Calculated properties

With DFT-PBEsol, we obtain for Si substituting for Sc at the coincidence interface of Al3Sc(111) with Ta-terminated WC-type TaN(0001) (one solute atom per 0.87 nm², matched at 1:4 surface cells, rotated by 0°, TaN strained by -1.6% and -1.6%) (remark: the same calculation in r2SCAN missed its lab check; an idealized interface, with no sites tried inside the TaN; the conductor would break within itself first) a Rice-Wang change in the work of separation per solute atom (negative if embrittling) (solute on the TaN fracture surface) of -0.05 eV. Calculations on the P21/c phase of HfO$_2$ (polar-phase (001) in-plane lattice, ε$_∥$ = +1%, this phase in its lowest-energy epitaxial orientation) with DFT (LDA) (remark: not checked against measurements) yield a shortest edge of the pseudocubic cell of 5.027 Å, a middle edge of the pseudocubic cell of 5.165 Å and a longest edge of the pseudocubic cell of 5.234 Å. Calculations on a Ga atom (bonded to 5 O at 1.86 to 2.08 Å) in amorphous InGaZnO4 (cooled at 270 K/ps) (defect-free, quenched sample 1) with DFT (r2SCAN) (remark: such values missed their lab check; a learned potential made the glass) yield a quadrupole coupling C_Q of ⁷¹Ga of 16.6 MHz and a field-gradient asymmetry η of 0.39. With harmonic transition-state theory on optB88-vdW//rev-vdW-DF2, we obtain for the reaction HCOOH* + Cl* → HCOO* + HCl* on Ir(111) (remark: the same calculation in rev-vdW-DF2 missed its lab check on barriers; a lower minimum than the products' lies just after the saddle) a log10 of the backward rate constant in s⁻¹ (300 °C, per site at unit coverages) of 13.1. With ωB97M-V//ωB97X-D3(BJ), we obtain for the dissociative attachment process e + SnCl(NH$_2$)$_3$ → Cl + Sn(NH$_2$)$_3$⁻ in the gas phase (remark: not checked against measurements) a thermochemical threshold energy at 0 K of 1.94 eV. Calculations on an inhibitor layer of acetic acid (bound by AcOH + OH* → C2H3O2* + H2O) on amorphous Ta2O5 with 4.7 OH per nm² (1.27 nm² cell) with rev-vdW-DF2//r2SCAN+rVV10 (remark: r2SCAN+rVV10 missed its lab check on layers' densities and losses; one patch of a glass that a learned potential made; the slab has a lower form) yield a reaction energy per added molecule (from 0 to 0.8 per nm²) of -0.48 eV, a reaction energy per added molecule (from 0.8 to 1.6 per nm²) of -0.47 eV, a reaction energy per added molecule (from 1.6 to 2.4 per nm²) of -0.17 eV, a reaction energy per added molecule (from 2.4 to 3.1 per nm²) of -0.06 eV and a reaction energy per added molecule (from 3.1 to 3.9 per nm²) of -0.01 eV. Calculations on the gas-phase ion-pair formation e⁻ + SnCl3(NHMe) → SnCl3⁻ + NHMe⁺ (rearranged) + e⁻ with ωB97M-V//ωB97X-D3(BJ) (remark: not checked against measurements) yield a thermochemical threshold energy at 0 K of 4.58 eV. Calculations on the reaction O2* → 2 O* on Ru(0001) precovered with 2.5 acac per nm² (1.59 nm² cell, acac: acetylacetonate) with r2SCAN+rVV10//rev-vdW-DF2 (remark: the same calculation in rev-vdW-DF2 missed its lab check on clean surfaces' barriers; an adsorbed state may be short-lived; the barrier may be far too high, as the top wasn't joined to the reactant; no saddle, as the path falls straight to the products) yield an energy of the proposed path's top above the adsorbed reactant of 0.37 eV.